{"formula": "Zn2HgS3", "sg": "P1", "xc": "PET-MAD-S 1.6+D3(BJ) (machine-learned potential)", "Debye temperature ΘD from the average sound velocity [K]": 272.3}
{"formula": "Co2FeSi", "sg": "Fm-3m", "case": "Sb-for-Co substitution (Sb(Co)), 1/16 substitution", "xc": "DFT-HSE06", "electronic DOS in a window of about ±0.4 eV centered on the Fermi energy [states/eV per atom]": 0.127, "spin polarization P close to the Fermi level [%]": 56.10, "maximum local spin moment [Bohr magnetons]": 3.404}
{"formula": "La2Pd6Sn", "sg": "P-3", "case": "neutral La self-interstitial (La(i)), 27-site supercell, all Δμ = 0 relative to the elemental phases", "xc": "r2SCAN+SOC", "remark": "doubtful: it includes the strain energy of another functional's geometry", "E_form [eV]": 2.4}
{"formula": "WTi2O6", "case": "(10-10) thin film, film thickness ~13 Å, plane indexed on the ordered lattice, V replacing the outermost Ti atoms", "xc": "DFT-r2SCAN", "electronic DOS in a window of about ±0.2 eV centered on the Fermi energy [states/eV per atom]": 0.294, "spin polarization P close to the Fermi level [%]": 87.01, "maximum local spin moment [Bohr magnetons]": 2.061}
{"formula": "Mg7Au2In", "sg": "I4/mmm", "xc": "DFT-PBEsol", "electronic DOS in a window of about ±0.4 eV centered on the Fermi energy [states/eV per atom]": 0.376}
{"formula": "CuS2C2O6F6", "sg": "P-1", "case": "two-dimensional structure, 2 layers thick", "xc": "r2SCAN+D3(BJ)", "hole eff. mass (directional harmonic avg.) [m₀]": 2.668, "maximum local spin moment [Bohr magnetons]": 0.756}
{"formula": "RbIn4I5 (110)", "sg": "I4/m", "case": "film thickness 7.7 Å", "xc": "TASK", "electron affinity (EA) [eV]": 1.7}
{"formula": "SnSeTe (100)", "sg": "C2/m", "case": "film thickness 5.8 Å", "xc": "DFT-HSE06", "remark": "doubtful", "calculated energy band gap [eV]": 0.4}
{"formula": "iridium (311)", "case": "film thickness 6.9 Å", "xc": "DFT (LDA)", "E_vac − EF [eV]": 5.3, "measured": "Ir (Fm-3m): work function 5.3 eV (polycrystal, Richardson value with fitted prefactor, thermionic emission)"}
{"formula": "Ca2HfPbO6 (010)", "sg": "P2_1/c", "case": "film thickness 11.6 Å", "xc": "DFT-HSE06", "average nearest-neighbor distance [angstrom]": 2.095, "separation of the film's two opposite outermost atomic planes [angstrom]": 10.77, "shortest interatomic distance d_min [angstrom]": 1.933}
{"formula": "FeCo4 (110)", "sg": "I4/m", "case": "film thickness 13.2 Å", "xc": "r2SCAN+rVV10", "E_vac − EF [eV]": 4.3}
{"formula": "CaMgAl (10-10)", "sg": "P-62m", "case": "film thickness 20.3 Å", "xc": "DFT (LDA)", "remark": "doubtful: it includes the strain energy of another functional's geometry", "surface energy per unit area [J/m^2]": 1.0}
{"formula": "Ag5Al3", "sg": "P-4m2", "case": "Ga substituting for Al (next to 8 Ag and 4 Al), 1 in 12", "xc": "WC", "electronic DOS in a window of about ±0.4 eV centered on the Fermi energy [states/eV per atom]": 0.281}
{"formula": "HgPbO3 (11-20)", "sg": "R-3", "case": "film thickness 11.6 Å", "xc": "DFT (LDA)", "remark": "doubtful: the gap is so narrow that the bands may be crossed or inverted", "calculated min. direct gap [eV]": 0.162}
{"formula": "CaIrO4 (010)", "sg": "P2_1/c", "case": "film thickness 10.3 Å", "xc": "DFT-PBEsol", "remark": "doubtful: the cell isn't fully relaxed", "surface energy per unit area [J/m^2]": 1.0}
{"formula": "Y3C", "sg": "Immm", "case": "(010) surface, 9.9 Å film", "xc": "PET-OMat-S (machine-learned potential)", "surface energy per unit area [J/m^2]": 0.6}